RuCp2 adsorbed on fluorinated α-Al2O3(0001), with 15.3 bridging F per nm² (coverage 0.73 per nm², intact) was studied in ωB97M-V//r2SCAN+rVV10 (remark: not checked against measurements), where its adsorption energy (negative if bound) equals -0.48 eV.
Within r2SCAN, antipolar orthorhombic (Pbca) Hf₀.₅Zr₀.₅O₂ doped with 6.25 cat.% Fe, charge-compensated by oxygen vacancies on 1.56% of the O sites (stress-free, one quasi-random Hf15Zr15Fe2O63 cell) (remark: not checked against measurements) is found to have an energy relative to the polar Pca21 phase of -6.0 meV per formula unit.
Within r2SCAN+rVV10, polar Pca2₁ orthorhombic ZrO₂ ((111) film at -3% biaxial strain, single domain, axis 1 the long one and 3 along the polarization as counted from fluorite) (remark: not checked against measurements) is found to have a piezoelectric constant e33 of -2.74 C/m², a piezoelectric constant e31 of -1.20 C/m², a piezoelectric constant e32 of -2.33 C/m², a piezoelectric constant e15 of -0.14 C/m² and a piezoelectric constant e24 of 0.78 C/m².
Hf₀.₅Zr₀.₅O₂:Si (6.25 cat%) in the monoclinic P21/c phase (clamped to the polar phase's (111) plane at +1% biaxial strain, in its own lowest orientation, one quasi-random Hf15Zr15Si2O64 cell) was studied in r2SCAN+rVV10 (remark: the monoclinic phase is strongly distorted), where its mean Bader charge of Si equals 3.30 e, its mean Bader charge of Hf equals 2.73 e, its mean Bader charge of Zr equals 2.69 e and its mean Bader charge of O equals -1.38 e.